Crystal, Space group, Case, Functional, Surface energy [J/m²]
monoclinic fergusonite-type HoNbO₄(111̄) surface, -, "outermost layer O, subsurface Ho", DFT (r2SCAN), 1.34
orthorhombic SrCaCuSi₃(001) surface, Fmmm, "outermost layer a half-occupied layer of Sr, subsurface 2 Si", DFT (r2SCAN), 1.36
cubic ReAl₁₂(110) surface, Im3̄, "outermost layer a half-occupied layer of Al, subsurface 2 Al and 2 Al", DFT (r2SCAN), 1.17
rhombohedral BaSeF₆(011̄2) surface, R3̄m, "outermost layer F, subsurface 2 F", DFT (r2SCAN), 0.26
cubic FeIr₃(110) surface, Pm3̄m, "outermost layer a half-occupied layer of Ir, subsurface FeIr", DFT (r2SCAN), 2.66
monoclinic Ta₅NbC₆(131) surface, C2/m, "outermost layer Ta₅NbC₆, subsurface Ta₅NbC₆", DFT (r2SCAN), 1.69
orthorhombic La₂Zr₂O₇(010) surface, Cmc2₁, "outermost layer LaO, subsurface O", DFT (r2SCAN), 0.86
monoclinic BaPdSn(010) surface, P2₁/c, "outermost layer Pd, subsurface BaSn", DFT (r2SCAN), 0.77
monoclinic Ti₆Mo₂Zn(001) surface, C2/m, "outermost layer a half-occupied layer of Zn, subsurface Ti", DFT (r2SCAN), 1.86
YSc3(BO3)4, P-1, "(11-2) surface, ending in 4 O over YSc3B4O4", DFT (r2SCAN), 0.93
orthorhombic ordered Sn₀.₅Ge₀.₅O₂(100) surface, Cmmm, "outermost layer O, subsurface SnGeO₂", DFT (r2SCAN), 1.34
SmPdP, P63/mmc, "(10-12) surface, ending in PdP over 2 Sm", DFT (r2SCAN), 1.15
anti-K2NiF4-type Ca₄Sb₂O(101) surface, -, "outermost layer a half-occupied layer of CaO, subsurface Ca", r2SCAN+rVV10, 0.95
orthorhombic HoZn₃(001) surface, Pnma, "outermost layer Ho, subsurface Zn", DFT (r2SCAN), 1.32
monoclinic Lu₂Ti₂O₇(111) surface, C2/m, "outermost layer O, subsurface O and Lu", DFT (r2SCAN), 1.10
monoclinic Y₃RhSi₃(201̄) surface, C2/m, "outermost layer Y, subsurface YSi", DFT (r2SCAN), 1.09